TASK run on W on Ga's site with added H near the interface of amorphous SiO2 on amorphous InGaZnO4 (model 2), 1.8 Å into the amorphous InGaZnO4 from interface 1 (remark: one site in one model; a metastable level in HSE06; the glass itself may hold the carrier; the passivant doesn't stay bonded at the defect; includes a wider rearrangement of the stack; an unsure charge correction; not checked against measurements) finished: (+3/+2) charge transition level above the a-InGaZnO4 VBM = 1.80 eV
ωB97M-V//r²SCAN+rVV10 run on δ-ZnCl2(100), reaction Zn* + 2 Cl* + 2 H2O(g) → Zn vacancy + Zn(OH)2(g) + 2 HCl(g) at a top Zn atom (originally bonded to 4 Cl), 1.82 nm² cell (remark: r2SCAN+rVV10 missed its lab check on which materials etch) finished: total reaction energy per atom removed = 4.51 eV
HSE06 hybrid DFT run on zincite (ZnO), Bi incorporated on the Zn sublattice (BiZn), spin magnetic moments of 0 and 1 μB in charge states +3 and +2, respectively finished: mass-weighted displacement ΔQ between charge states +3 and +2 = 6.15 amu^½ Å, ΔR_max between charge states +3 and +2 = 0.65 Å
r²SCAN+rVV10 run on Ta(NMe2)5 adsorbed on bare β-Si3N4(0001), coverage 0.67 per nm², intact (remark: not checked against measurements; the surface is metastable, as it has a lower form; at best metastable, as a reacted form is lower in r2SCAN+rVV10) finished: adsorbate binding energy Eb (more negative = stronger binding) = -4.10 eV
HSE06-D3(BJ)//r²SCAN+rVV10 run on β-ZrF4(100) with one added ZrF4 unit, reaction Zr(NH2)2* + F* + NH3(g) → Zr(NH2)3* + HF(g) at the added Zr atom (originally bonded to 6 F), 1.54 nm² supercell (remark: not checked against measurements; a state may be metastable) finished: energy of reaction for ligand uptake = 0.73 eV
ωB97X-D3(BJ) run on gas-phase ligand exchange between PtF6 and SiH2I2 to form PtF5I and SiH2FI finished: reaction entropy ΔSr (298 K, 1 bar) = 27.5 J/(mol K), ZPE correction to ΔH_rxn = -1.3 kJ/mol
HSE06 hybrid DFT run on an N dangling bond (backed by two Si) with Se in place of the N near the interface of Si3N4 on the polar faces of Al0.25Ga0.75N, 3.3 Å into the amorphous Si3N4 from interface 1, the metal face, (0001), of Al0.25Ga0.75N against Si3N4 (remark: one site in one model) finished: spin-only total magnetic moment of the supercell, charge state -1 = 1 Bohr magnetons, d_min of the Se atom (bond to Si, q = -1) = 2.309 Å, IAO charge of the Se atom, charge state -1 = -0.49 e, peak single-atom spin from Hirshfeld population analysis, on Se, in the -1 charge state = 0.32 Bohr magnetons
ωB97M-V/SMD//B3LYP-D4 run on the first transition state in the aqueous oxidation of the Si-H bond of SiH(SiH3)2-H (a cluster model of silicon) by H2O2, 2 further explicit waters, etchant at 1 mol/L, multistep oxidation; at this point: Si-O forms finished: WBI of the Si–H bond to the leaving group = 0.84, IAO charge on the central Si atom = 0.31 e, leaving H atom charge (IAO) = -0.23 e, Wiberg index of the developing Si···O bond = 0.19
ωB97M-V//ωB97X-D3(BJ) run on gas-phase protolysis Al(CH3CH(CH3)O)(CH3)2 + CH3C(O)OH → Al(CH3CH(CH3)O)(CH3C(O)O)(CH3) + CH4 finished: Eckart tunneling coefficient of the highest-lying transition state at 100 °C = 1, Eckart tunneling coefficient of the highest-lying transition state at 200 °C = 1, Eckart tunneling coefficient of the highest-lying transition state at 300 °C = 1, Eckart tunneling coefficient of the highest-lying transition state at 400 °C = 1
PBE0-D3(BJ)//ωB97X-D3(BJ) run on the gas-phase protolysis In(CH3)3 + (CH3)2NNH2 → In(CH3N(CH3)NH)(CH3)2 + CH4 (remark: the same calculation in ωB97M-V missed its lab check on activation energies) finished: ΔH‡(298 K) relative to separated reactants on the singlet surface = 51.0 kJ/mol
r2SCAN meta-GGA run on amorphous In-Ga-Zn oxide (In:Ga:Zn = 3:1:1), O atom (bonded to 2 In and 1 Ga; to 3 In and 1 Ga without the defect; 1.82 Å from the defect) at interstitial H (charge -1; as a hydroxyl; nearest metals Ga at 2.5 Å, In at 2.7 Å, Ga at 2.7 Å, In at 2.9 Å and Ga at 3.1 Å) (remark: not checked against measurements; a learned potential made the glass; it may ionize in a larger cell; metals trap two of the electrons, and in HSE06 such forms are almost never as stable as charge +1; includes a lasting rearrangement of the glass; without the cell's charged background, about 0.2 eV higher per unit of positive charge; with the core hole its sign may differ) finished: O 1s binding energy shift in the initial-state approximation, relative to the O mean in the pristine film = 0.28 eV, O 1s BE shift (initial state only, same atom, defective minus pristine) = -0.09 eV
LDA on r²SCAN+rVV10 geometries run on free-standing Hf0.5Zr0.5O2 slab (parent phase: monoclinic P21/c, orientation: (-111), cation layers: 6), alternating Hf/Zr cation planes, unpassivated, 1 Ba_Hf + 1 V_O per 44 Å² surface cell, dopants in the top cation layer (remark: not checked against measurements) finished: solution energy per Ba from rock-salt (B1) BaO, precipitating monoclinic HfO2 = -1.224 eV per Ba, vacuum-level offset of the doped film minus that of the undoped film (dopant-side face relative to the opposite face) = -1.79 eV
HSE06 on r²SCAN geometries run on a-In–Ga–Zn–O with cation ratio In:Ga:Zn = 10:1:1, In atom (bonded to 6 O; 3.47 Å from the defect) at an O vacancy with one H 3.6 Å away (charge -1; as H on metal; the missing O was bonded to 3 In and 1 Zn; the metals nearest to the vacant site are In at 1.7 Å, In at 2.0 Å, In at 2.3 Å, In at 3.5 Å and In at 3.9 Å) (remark: such values missed their lab check, which had only other elements; a learned potential made the glass; it may ionize in a larger cell; metals trap two of the electrons, and in HSE06 such forms are almost never as stable as charge +1; the sign means little, as η is near 1) finished: quadrupole coupling constant C_Q of ¹¹⁵In = 248 MHz
r2SCAN meta-GGA run on hexagonal La2O3 in P-3m1, Ni incorporated on the La sublattice (NiLa), spin magnetic moments of 5 and 4 μB in charge states +2 and +1, respectively (remark: the same atoms are lower as another defect; the spin is unsure; such energies were too low in their lab check) finished: vertical luminescence energy for conduction-band electron capture, initial defect charge +2 = 3.63 eV
r2SCAN meta-GGA run on Ge-I, C-N pair (CGe–NGe), at the measured lattice, charge -1, C3v symmetry, local vibrational mode: the 3rd highest of 3, shared by the defect's N and C (remark: the cell may be too small) finished: squared amplitude of the normalized mass-weighted eigenvector on a Ge atom 1.95 Å from the defect N, 2nd largest of 3 such values = 0.02, fraction of the mode's kinetic energy on a Ge atom 1.95 Å from the defect's N atom (3rd largest fraction among 3 such atoms) = 0.02, angular deviation from ⟨111⟩ of the motion of the carbon atom in the defect = 0 deg
r2SCAN meta-GGA run on Pca2₁ Hf0.5Zr0.5O2 with 6.25% Sn on the cation sites, polar-phase (001) in-plane lattice, ε∥ = 0%, this phase in its lowest-energy epitaxial orientation, single quasirandom Hf15Zr15Sn2O64 supercell (remark: not checked against measurements) finished: smallest of the three pseudocubic lattice parameters = 5.047 Å, intermediate pseudocubic lattice parameter = 5.081 Å, longest pseudocubic lattice constant = 5.275 Å